DFT results

* Mo(PF)F2* → MoF2* + PF* on Mo(110): rev-vdW-DF2 (remark: this method puts whole depositions too far uphill) reaction energy with each species adsorbed separately -0.41 eV
* the reaction Al(N(CH3)2)2I* → Al(N(CH3)2)2* + I* on Al-terminated θ-CuAl2(001): optB88-vdW//rev-vdW-DF2 (remark: this method puts whole depositions too far uphill) reaction energy with each species adsorbed separately 0.33 eV
* the reaction Hf(NH2)I2* → Hf(NH2)I* + I* on Hf/N-terminated HfN(100): rev-vdW-DF2 (remark: this method puts whole depositions too far uphill; the program warned about an electronic state) reaction energy with each species adsorbed separately -0.04 eV
* surface reaction CH3N_ads → CH3_ads + N_ads on Al3Sc(111), Al/Sc termination: optB88-vdW//rev-vdW-DF2 (remark: not checked against measurements) reaction energy with each species adsorbed separately 0.13 eV
* Si(001)-(2×1), bare except at the reaction site, reaction GeH2* → Ge* + H2(g) (elimination from an adsorbed fragment; the group's H leaves with one of its own H atoms) bridging neighbouring atoms of two dimers in one row (Si and Si), 2.36 nm² cell: r2SCAN+rVV10 (remark: not checked against measurements; a state with two lone dangling bonds may have a lower, spin-polarized form) ΔE to the non-interacting products (reaction energy) 0.63 eV, energy of reaction to the adsorbed products (desorption not included) 1.27 eV
* hydroxylated HfO2 (monoclinic) (-111), 2.3 terminal + 2.3 bridging OH/nm^2, reaction O-H* + O-Hf(NMe2)3* → (O)2Hf(NMe2)2* + HNMe2 (later ligand exchange; following O-H* + Hf(NMe2)4 → O-Hf(NMe2)3* + HNMe2; the grafted Hf is bonded to two O of the surface), 1.31 nm² cell: RPBE//r2SCAN+rVV10 (remark: not checked against measurements) ΔE to the non-interacting products (reaction energy) 0.63 eV, energy of reaction to the separated products, best of the sites examined -0.27 eV, energy of reaction to the adsorbed products (desorption not included) 0.28 eV, desorption energy of the gaseous product 0.35 eV
* amorphous Si3N4, surface groups: 4.3 NH2/nm² + 4.3 NH/nm², reaction N-H* + Mo(NtBu)2(NMe2)2 → N-Mo(NtBu)2(NMe2)* + HNMe2 (Mo(NtBu)2(NMe2)2 = bis(tert-butylimido)bis(dimethylamido)molybdenum), 2.33 nm² cell: optB88-vdW//r2SCAN+rVV10 (remark: not checked against measurements; its edge-sharing tetrahedra may be unusually reactive; one patch of a glass that a learned potential made; the slab has a lower form) reaction energy from the separated reactants to the separated products -0.90 eV
* amorphous TiO2 with 4.1 OH per nm², reaction aniline → aniline* (which only swaps a proton with the surface), 1.46 nm² cell: ωB97M-V//r2SCAN+rVV10 (remark: not checked against measurements; one patch of a glass that a learned potential made; other bonds change too; the step only swaps a proton, and leaves the molecule whole) reaction energy with the products still adsorbed, referenced to the separated reactants -1.24 eV
* H-elimination step cyclo[C(CCH2)CHCHCHCH]* → cyclo[C(CCH)CHCHCHCH]* + H* on an IrAl(110) slab with Al/Ir termination: optB88-vdW//rev-vdW-DF2 (remark: not checked against measurements) reaction energy with each species adsorbed separately -0.07 eV
* the reaction AlF2I* → AlFI* + F* on Al-terminated γ-TiAl(110): r2SCAN+rVV10//rev-vdW-DF2 (remark: this method puts whole depositions too far uphill; the slab's lower magnetic state isn't used) reaction energy with each species adsorbed separately 0.51 eV
* surface reaction Ru(cyclo[C(CHCH3)CHCHCHCH])_ads → Ru_ads + cyclo[C(CHCH3)CHCHCHCH]_ads on Ru(10-11): rev-vdW-DF2 (remark: this method puts whole depositions too far uphill) reaction energy with each species adsorbed separately -0.27 eV
* surface reaction Al(CH2CHCH2)I_ads → Al(CH2CHCH2)_ads + I_ads on RhAl(110), Al/Rh termination: optB88-vdW//rev-vdW-DF2 (remark: this method puts whole depositions too far uphill) reaction energy with each species adsorbed separately -0.24 eV
* OH-covered Cu2O(100) (5.6 bridging OH per nm²), a model for native Cu oxide, reaction [C5H7O2]* + Ru(tmm)(CO)3 → [C5H7O2]Ru(tmm)(CO)2* + CO (Ru(tmm)(CO)3 = tricarbonyl(trimethylenemethane)ruthenium) at a full inhibitor layer of acetylacetone (enol) (bound by Hacac + OH* → C5H7O2* + H2O; 2.8 per nm²), less one molecule per cell,, 1.43 nm² cell: optB88-vdW//r2SCAN+rVV10 (remark: not checked against measurements; the separated products may be too high) reaction energy from the separated reactants to the separated products 0.93 eV
* the reaction Al(N(CH3)2)I* → Al(N(CH3)2)* + I* on Al-terminated Al3Ti(110): RPBE//rev-vdW-DF2 (remark: this method puts whole depositions too far uphill) reaction energy with each species adsorbed separately 0.76 eV
* splitting of surface-bound CH3C(O)2CHC(CH3)O into surface-bound acac and one O adatom on the (111) face of iridium, acac: acetylacetonate: optB88-vdW//rev-vdW-DF2 (remark: not checked against measurements) reaction energy with each species adsorbed separately -0.14 eV
* reaction Zr(Cp)* → Zr* + (Cp)* on Si-terminated ZrSi2(021) (axes c < a < b): optB88-vdW//rev-vdW-DF2 (remark: this method puts whole depositions too far uphill) reaction energy with each species adsorbed separately 1.89 eV
* methylated amorphous SiO2 (a model of SiOCH), with 2.8 Si-CH3 and 1.4 OH per nm², reaction O-H* + IMe → O* and (IMe·H)* (IMe = 1,3-dimethylimidazol-2-ylidene), 1.45 nm² cell: ωB97M-V//r2SCAN+rVV10 with a CCSD(T) cluster correction (remark: not checked against measurements; one patch of a glass that a learned potential made; the slab may have a lower form) reaction energy with the products still adsorbed, referenced to the separated reactants -1.33 eV
* surface reaction C2H5_ads → CH3CH_ads + H_ads on CoSi(100), Co/Si termination: optB88-vdW//rev-vdW-DF2 (remark: not checked against measurements) reaction energy with each species adsorbed separately 0.38 eV
* pristine W(110), reaction HfI4 → HfI3* + I* at a full inhibitor layer of ethanol (bound by EtOH → C2H5O* + ½ H2; 6.7 per nm²), less one molecule per cell,, 1.48 nm² cell: rev-vdW-DF2//r2SCAN+rVV10 (remark: not checked against measurements; the inhibitors move aside, over an unknown barrier; the reference layer relaxed to a lower form) reaction energy with the products still adsorbed, referenced to the separated reactants -0.07 eV
* reaction Ti(CH3CH(CH3)O)2* → Ti(CH3CH(CH3)O)* + CH3CH(CH3)O* on Si-terminated C49-TiSi2(021) (axes a < c < b): r2SCAN+rVV10//rev-vdW-DF2 (remark: this method puts whole depositions too far uphill; the surface itself rearranges) reaction energy with each species adsorbed separately -0.31 eV
* otherwise H-covered Ge(001)-2×1, with one Sb atom as the first atom's partner in its dimer, reaction Cl* + H* → HCl(g) (recombinative desorption) at neighbouring atoms of two dimers in one row (Ge-Cl and Ge-H), no H on Sb, 2.56 nm² cell: RPBE//r2SCAN+rVV10 (remark: not checked against measurements) ΔE to the non-interacting products (reaction energy) 1.60 eV
* surface step cyclo[CH(SiCl)CHCHCHCH]* → cyclo[CH(Si)CHCHCHCH]* + Cl* on the Ru/Si-terminated CsCl-type RuSi(110) surface: r2SCAN+rVV10//rev-vdW-DF2 (remark: not checked against measurements) reaction energy with each species adsorbed separately 0.92 eV
* reaction Rh(cod)(Cp)* + O* → Rh(cyclo[CH2CH2CHCHCH2CHCHCH])(Cp)* + OH* on Rh(211), cod: 1,5-cyclooctadiene: optB88-vdW//rev-vdW-DF2 (remark: this method puts whole depositions too far uphill) reaction energy with each species adsorbed separately -1.34 eV
* dissociation of adsorbed COOH into CO2* and H* on Si-terminated NbSi2(10-12): rev-vdW-DF2 (remark: not checked against measurements; the surface itself rearranges) reaction energy with each species adsorbed separately -0.24 eV